DFT results

Formula	Case	Method	Remark	Result
migration of the N atom deeper into Rh at its (100) surface	weakest-bound atom of a 10.4 atoms/nm² N adlayer (6 per supercell), from its preferred adsorption site to its preferred subsurface site in the top 2.15 Å, others still adsorbed	RPBE + harmonic transition-state theory on rescaled rev-vdW-DF2 geometries and vibrations	not checked against measurements; metastable, as a structure with two adatoms bonded lies lower; a lower route may have been missed	log10 of the rate constant in s⁻¹ (200 °C) 5.3; log10 of the rate constant in s⁻¹ (300 °C) 6.6; log10 of the rate constant in s⁻¹ (400 °C) 7.6
N diffusion away from the bulk at the Al-terminated NiAl(100) surface	1.5 at./nm² of N, subsurface-to-surface migration between the most stable sites, starting depth up to 2.15 Å	rev-vdW-DF2 + harmonic transition-state theory	not checked against measurements	log10 of the rate constant in s⁻¹ (200 °C) 10.8; log10 of the rate constant in s⁻¹ (300 °C) 11.2; log10 of the rate constant in s⁻¹ (400 °C) 11.5
migration of the F atom deeper into Ti at its (0001) surface	1.9 F atoms per nm², from the lowest-energy adsorption site to the lowest-energy subsurface site at depth ≤ 2.15 Å	rev-vdW-DF2 + harmonic transition-state theory	not checked against measurements; magnetic, but relaxed without spin	log10 of the rate constant in s⁻¹ (200 °C) -16.1; log10 of the rate constant in s⁻¹ (300 °C) -11.0; log10 of the rate constant in s⁻¹ (400 °C) -7.5
N migration toward the interior of NiSi at its Ni/Si-terminated (010) facet	axis order b < a < c, weakest-bound atom of the adsorbed N layer, 10.4 nm⁻² or 6 per cell, with the others on the surface, most stable surface site to most stable site (depth ≤ 2.15 Å)	BEEF-vdW + harmonic transition-state theory on rescaled rev-vdW-DF2 geometries and vibrations	not checked against measurements; a lower route may have been missed; the saddle leads to a state with a displaced host atom	log10 of the rate constant in s⁻¹ (200 °C) -2.6; log10 of the rate constant in s⁻¹ (300 °C) 0.1; log10 of the rate constant in s⁻¹ (400 °C) 2.1
amorphous TeO2	reaction Te-O + HF → Te-F + H-O of one molecule with one Te-O bond, at one 1.89 Å bond picked for a low transition state, with the attacked Te bonded to 4 O, and the leaving O to 2 Te at an angle of 107° to the bond	transition-state theory on r2SCAN+rVV10	not checked against measurements; a learned potential made the glass; may be several orders of magnitude too high; the highest of 3 saddles; rough, as the saddle's unstable mode wasn't resolved; no tunnelling or back reaction	log10 of the rate constant in s⁻¹ (once the molecule is beside the bond, 25 °C) 3.5; log10 of the rate per bond in s⁻¹ (in equilibrium with the gas at 1 bar, 25 °C) 3.5
outward migration of oxygen at the Al/Ru-terminated (110) surface of RuAl	adsorbed oxygen at 5.3 atoms per nm² (4 per cell), only the most loosely bound atom below the surface, moving from its most favorable site between 2.15 and 4.3 Å deep to the most favorable one at most 2.15 Å deep	r2SCAN+rVV10 + harmonic transition-state theory on rescaled rev-vdW-DF2 geometries and vibrations	not checked against measurements; the slab may have a lower magnetic state	log10 of the rate constant in s⁻¹ (200 °C) -0.1; log10 of the rate constant in s⁻¹ (300 °C) 2.2; log10 of the rate constant in s⁻¹ (400 °C) 3.8
out-diffusion of hydrogen at the (100) face of copper	weakest-bound H, 15.4/nm² coverage (9 per cell), rest still adsorbed on the surface, transfer from the most stable site 0–2.15 Å deep up to the most stable surface site, no tunneling correction	rev-vdW-DF2 + harmonic transition-state theory	not checked against measurements; a host atom moved far off its site; metastable, as a structure with another adatom moved lies lower; rough, as the saddle is mainly a motion of other atoms; the saddle leads to a state with another adatom moved	log10 of the rate constant in s⁻¹ (200 °C) 8.8; log10 of the rate constant in s⁻¹ (300 °C) 9.5; log10 of the rate constant in s⁻¹ (400 °C) 10.0
F migration toward the interior of CoSi at its Co/Si-terminated (100) facet	weakest-bound atom of a 5.1 atoms/nm² F adlayer (4 per supercell), from its preferred adsorption site to its preferred subsurface site in the top 2.15 Å, others still adsorbed	r2SCAN+rVV10 + harmonic transition-state theory on rescaled rev-vdW-DF2 geometries and vibrations	not checked against measurements; the slab may have a lower magnetic state; the saddle leads to a state with another adatom moved	log10 of the rate constant in s⁻¹ (200 °C) -40.8; log10 of the rate constant in s⁻¹ (300 °C) -31.6; log10 of the rate constant in s⁻¹ (400 °C) -25.1